We ran DFT-LDA on monoclinic hafnium triselenide (space group P21/m, No. 11) ((001)-plane biaxial strain: -1.5%, cell clamped out of plane) and found that its density of states within about 0.2 eV of the Fermi energy is 0.102 states/eV per atom.

We ran HSEsol+SOC on monoclinic La2AgAuIn2Ga4 (space group C2, No. 5) (biaxially strained by +1.6% in the (001) plane) and found that its density of states within about 0.2 eV of the Fermi energy is 0.232 states/eV per atom.

We ran r2SCAN meta-GGA on trigonal Ga2Al2AsN3 (space group P3m1, No. 156) and found that its density of states within about 0.2 eV of the Fermi energy is 0.144 states/eV per atom.

When tetragonal La2Pt (space group I4/mcm, No. 140) (at the lattice parameters of La2Ni) is calculated with HSEsol, the density of states within about 0.2 eV of the Fermi energy is 0.816 states/eV per atom.

We ran DFT (PBEsol) on tetragonal ordered SrMg0.5Zn0.5 (space group P4mm, No. 99) and found that its density of states within about 0.2 eV of the Fermi energy is 0.814 states/eV per atom, its average Fermi velocity is 3.794 10⁵ m/s, its polycrystalline shear modulus in the Voigt-Reuss-Hill approximation is 10.78 GPa, its Hill-averaged Young's modulus is 27.76 GPa, its elastic stiffness constant C11 is 34.94 GPa and its elastic stiffness constant C12 is 12.23 GPa.

We ran DFT-LDA on cubic titanium monoaluminide (space group Fd-3m, No. 227) and found that its density of states within about 0.2 eV of the Fermi energy is 1.463 states/eV per atom, its average Fermi velocity is 2.334 10⁵ m/s and its maximum atom-resolved spin moment is 0.000 Bohr magnetons.

When rhombohedral La2Ge2Se (space group R-3m, No. 166) is calculated with DFT (PBEsol), the density of states within about 0.2 eV of the Fermi energy is 0.365 states/eV per atom.

We ran HSE06 hybrid DFT on tetragonal Ga3N2As (space group I-4m2, No. 119) and found that its density of states within about 0.2 eV of the Fermi energy is 0.053 states/eV per atom.

We ran optB88-vdW on trigonal Au2AgSn2 (space group P-3m1, No. 164) and found that its density of states within about 0.2 eV of the Fermi energy is 0.357 states/eV per atom.

When cubic Mo3In (space group Pm-3n, No. 223) is calculated with r2SCAN meta-GGA, the density of states within about 0.2 eV of the Fermi energy is 0.509 states/eV per atom.

When orthorhombic Ta3W (space group Cmcm, No. 63) (at the lattice parameters of V3W) is calculated with HSE06 hybrid DFT (remark: doubtful: this method may have relaxed the cell to another structure than the given one), the density of states within about 0.2 eV of the Fermi energy is 0.554 states/eV per atom.

When trigonal Ti2ZrS4Se2 (space group P3m1, No. 156) is calculated with optPBE-vdW, the density of states within about 0.2 eV of the Fermi energy is 0.198 states/eV per atom.

We ran MS-PBEl on rhombohedral ordered InP0.2Sb0.8 (space group R3m, No. 160) and found that its density of states within about 0.2 eV of the Fermi energy is 0.041 states/eV per atom.

We ran mBEEF on Nb2Mn3Ge (space group R-3m) and found that its density of states within about 0.2 eV of the Fermi energy is 0.844 states/eV per atom, its spin polarisation near the Fermi level is -19.89 % and its maximum atom-resolved spin moment is 2.251 Bohr magnetons.

We ran DFT (PBEsol) on rhombohedral MgSnS2 (space group R-3m, No. 166) (P = 2 GPa) and found that its density of states within about 0.2 eV of the Fermi energy is 0.047 states/eV per atom.

When NbPd3 (space group P63/mmc) is calculated with rMS-RPBEl, the density of states within about 0.2 eV of the Fermi energy is 0.551 states/eV per atom.

We ran PBEsol+SOC on tetragonal VCo3Al2 (space group P4/mmm, No. 123) and found that its density of states within about 0.2 eV of the Fermi energy is 0.753 states/eV per atom, its maximum atom-resolved spin moment is 0.683 Bohr magnetons and its maximum on-site orbital magnetic moment (absolute value) is 0.020 Bohr magnetons.

When tetragonal La2IrGaSb (space group P4/mmm, No. 123) is calculated with HSE06 hybrid DFT, the density of states within about 0.2 eV of the Fermi energy is 0.456 states/eV per atom.

We ran BEEF-vdW on cubic Mo6PtAg (space group Pm-3, No. 200) and found that its density of states within about 0.2 eV of the Fermi energy is 0.960 states/eV per atom.

When rhombohedral Hf2IrNi3 (space group R-3m, No. 166) is calculated with DFT (PBEsol), the density of states within about 0.2 eV of the Fermi energy is 0.778 states/eV per atom, the polycrystalline shear modulus in the Voigt-Reuss-Hill approximation is 101.6 GPa, the Hill-averaged Young's modulus is 263.9 GPa, the elastic stiffness constant C11 is 363.2 GPa, the elastic stiffness constant C12 is 149.4 GPa and the elastic stiffness constant C13 is 152.7 GPa.

We ran DFT (PBEsol) on Mn5S2Te3 (space group R3m) (remark: not the ground state) and found that its density of states within about 0.2 eV of the Fermi energy is 0.695 states/eV per atom, its spin polarisation near the Fermi level is -34.92 % and its maximum atom-resolved spin moment is 4.214 Bohr magnetons.

When tetragonal Sn3Ge2C (space group I-4m2, No. 119) (-2% uniaxial deformation along [001]) is calculated with optB88-vdW, the density of states within about 0.2 eV of the Fermi energy is 0.119 states/eV per atom.

When MnS2 (space group R-3m) is calculated with N12, the density of states within about 0.2 eV of the Fermi energy is 0.367 states/eV per atom, the average Fermi velocity is 1.908 10⁵ m/s, the spin polarisation near the Fermi level is -25.28 % and the maximum atom-resolved spin moment is 2.756 Bohr magnetons. In experiments on MnS2 (Pa-3), the ordered moment is 5 μB (for Mn, 4.2 K).

When orthorhombic TaCu (space group Pnma, No. 62) (at the lattice parameters of TaIr) is calculated with r2SCAN meta-GGA, the density of states within about 0.2 eV of the Fermi energy is 0.813 states/eV per atom.

When MgZrRuAg (space group P4mm) is calculated with DFT (PBEsol), the density of states within about 0.2 eV of the Fermi energy is 0.550 states/eV per atom, the average Fermi velocity is 4.125 10⁵ m/s, the polycrystalline shear modulus in the Voigt-Reuss-Hill approximation is 44.63 GPa, the Hill-averaged Young's modulus is 117.3 GPa, the elastic stiffness constant C11 is 180.5 GPa and the elastic stiffness constant C12 is 79.43 GPa.

We ran HSEsol on CsCl-type CoSi (space group Pm-3m) and found that its density of states within about 0.2 eV of the Fermi energy is 0.086 states/eV per atom, its spin polarisation near the Fermi level is 49.38 % and its maximum atom-resolved spin moment is 1.064 Bohr magnetons.

We ran vdW-DF-cx on TiMoAl2 (space group Imm2) and found that its density of states within about 0.2 eV of the Fermi energy is 0.732 states/eV per atom and its average Fermi velocity is 2.575 10⁵ m/s.

When η-AuSn4 (space group Ccce, No. 68) ((001)-plane biaxial strain: +1.6%, cell clamped out of plane) is calculated with r2SCAN meta-GGA, the density of states within about 0.2 eV of the Fermi energy is 0.430 states/eV per atom, the strain energy is 5.617 meV atom⁻¹ and the half-trace of the in-plane stress tensor (compression negative) is 1.981 GPa.

We ran vdW-DF3-opt1 on cubic PbTaO3 (space group Pm-3m, No. 221) and found that its density of states within about 0.2 eV of the Fermi energy is 0.429 states/eV per atom.

When tetragonal BaMgAlSn2 (space group I-4m2, No. 119) (strained +1.5% in shear between [001] and [100]) is calculated with HISS, the density of states within about 0.2 eV of the Fermi energy is 0.387 states/eV per atom, the strain energy is 0.447 meV atom⁻¹ and the shearing stress is 0.307 GPa.

We ran MS0 on tetragonal Co2NiRu5 (space group I4/mmm, No. 139) and found that its density of states within about 0.2 eV of the Fermi energy is 1.062 states/eV per atom, its spin polarisation near the Fermi level is -7.72 % and its maximum atom-resolved spin moment is 1.415 Bohr magnetons.

We ran HSE06 hybrid DFT on monoclinic tungsten diphosphide and found that its density of states within about 0.2 eV of the Fermi energy is 0.189 states/eV per atom.